Compound; Symmetry; Method; Remark; ScN–ScP mixing energy (Fm-3m endmembers as reference) [meV/atom]
N1 P1 Sc2; #123; WC; doubtful: it includes the strain energy of another functional's geometry; 407.7